First-principles data

| compound | symmetry | case | functional | remark | E_f [eV] |
|---|---|---|---|---|---|
| GaFe3Si2 | P6/mmm | neutral C at an interstitial site (C_i), 36-atom cell, from the pure elements | DFT-HSE06 | doubtful: it includes the strain energy of another functional's geometry | 2.8 |
| InY4S2 | P2_1/m | neutral S self-interstitial (S_i), 28-atom cell, from the pure elements | BEEF-vdW | doubtful: it includes the strain energy of another functional's geometry | -1.9 |
| Ga3In2P5 | C2 | neutral missing P atom (VP) (site 1 of 3), 30-atom cell, from the pure elements | MACE-MPA-0+D3(BJ) (machine-learned potential) | - | 2.0 |
| In3RuY | Pm-3m | neutral missing Y atom (VY), 30-atom cell, from the pure elements | DFT-PBEsol | - | 2.1 |
| WGeAs | C2/m | neutral Ge vacancy, 36-atom cell, from the pure elements | DFT-PBEsol | doubtful | 3.4 |
| AgPd2RhMg4 | R-3m | neutral missing Pd atom (VPd), 32-atom cell, from the pure elements | PET-MAD-S 1.6 (machine-learned potential) | - | 1.7 |
| InTi3N | Cmmm | neutral missing N atom (VN), 30-atom cell, from the pure elements | BEEF-vdW | doubtful: it includes the strain energy of another functional's geometry | 4.3 |
| SrTi2Nb2O6 | P4/mmm | neutral O vacancy (4-fold site), 33-atom cell, from the pure elements | vdW-DF2 | doubtful: it includes the strain energy of another functional's geometry | 6.0 |
| Fe4La3CaO12 | Pm | neutral missing O atom (VO) (site 5 of 8), 40-atom cell, from the pure elements | DFT-HSE06 | doubtful: it includes the strain energy of another functional's geometry | 1.7 |
| AuCuLaGe2 | I-4m2 | neutral missing Cu atom (VCu), 25-atom cell, from the pure elements | DFT-r2SCAN | - | 0.5 |
| ZnPt2Sc | P4/mmm | neutral missing Sc atom (VSc), 32-atom cell, from the pure elements | DFT-r2SCAN | - | 4.2 |
| AlGa2In4As7 | Cm | neutral missing Ga atom (VGa) (site 1 of 2), 42-atom cell, from the pure elements | r2SCAN+D3(BJ) | doubtful: it includes the strain energy of another functional's geometry | 3.6 |
| TiTa3Co8 | P-4m2 | neutral Ta vacancy (next to 12 Co and 4 Ta), 24-atom cell, from the pure elements | DFT-r2SCAN | - | 2.4 |
| Zn2Pd8As | Immm | neutral Zn on the Pd site (ZnPd) (next to 8 Pd and 4 Zn), 33-atom cell, from the pure elements | DFT-PBEsol | - | -0.8 |
| Cu11NiPt4 | Fmmm | neutral missing Cu atom (VCu) (site 3 of 5), 32-atom cell, from the pure elements | DFT-HSE06 | doubtful: it includes the strain energy of another functional's geometry | 1.3 |
| NiPtFe2 | I4/mmm | neutral missing Ni atom (VNi), 32-atom cell, from the pure elements | SevenNet-l3i5 (machine-learned potential) | - | 1.6 |
| Zn4Cd2S5Se | Cm | neutral Cd self-interstitial (Cd_i), 36-atom cell, from the pure elements | DFT-r2SCAN | - | 3.5 |
| Ga4In4P7As | P1 | neutral missing Ga atom (VGa) (site 1 of 4), 32-atom cell, from the pure elements | DFT-PBEsol | doubtful | 3.7 |
| Ru2MnAs | Fm-3m | neutral H at an interstitial site (H_i), 32-atom cell, from the pure elements | DFT-PBEsol | - | 1.1 |
| trigonal barium disilicide | P-3m1 | neutral Ba on the Si site (BaSi), 54-atom cell, Si-rich | PET-OMat-S (machine-learned potential) | - | 3.7 |
| AlZn2BaGe | I4mm | neutral missing Zn atom (VZn), 25-atom cell, from the pure elements | DFT-r2SCAN | - | 1.0 |
| SnZn3Au4Ca2 | P-4m2 | neutral missing Zn atom (VZn) (8-fold site), 30-atom cell, from the pure elements | DFT-PBEsol | - | 0.8 |
| Co6Hf2ZrSi6 | C2/m | neutral Co-on-Si antisite (site 1 of 3), 30-atom cell, from the pure elements | PET-OMat-S (machine-learned potential) | - | 1.8 |
| Al4CoRu3 | P4/mmm | neutral missing Ru atom (VRu) (8-fold site), 32-atom cell, from the pure elements | optB88-vdW | doubtful: it includes the strain energy of another functional's geometry | 1.0 |
| Al2In6P7Sb | R3m | neutral missing In atom (VIn) (site 6 of 6), 48-atom cell, from the pure elements | DFT-r2SCAN | - | 4.2 |
| Sc5CN4 | I4/m | neutral Sc vacancy (next to 2 C and 4 N), 30-atom cell, from the pure elements | MS2 | doubtful: it includes the strain energy of another functional's geometry | 8.8 |
| SrBaGe2 | Pmc2_1 | neutral missing Sr atom (VSr), 32-atom cell, from the pure elements | DFT-HSE06 | doubtful: it includes the strain energy of another functional's geometry | 1.9 |
| PdZr6Te2 | P31m | neutral missing Zr atom (VZr) (11-fold site), 27-atom cell, from the pure elements | DFT-r2SCAN | - | 1.8 |
| Pd2YbSi2 | I4/mmm | neutral H at an interstitial site (H_i), 25-atom cell, from the pure elements | MS-B86bl | doubtful: it includes the strain energy of another functional's geometry | 0.5 |
| In6P5As | Pmm2 | neutral P vacancy (site 3 of 3), 24-atom cell, from the pure elements | DFT-r2SCAN | - | 2.8 |
| TlCaSbCl6 | P312 | neutral missing Cl atom (VCl), 27-atom cell, from the pure elements | DFT-r2SCAN | - | 2.9 |
| Th3P4-type La3Te4 | - | neutral Ar at an interstitial site (Ar_i), 28-atom cell, Te-rich | DFT-HSE06 | doubtful: it includes the strain energy of another functional's geometry | 4.1 |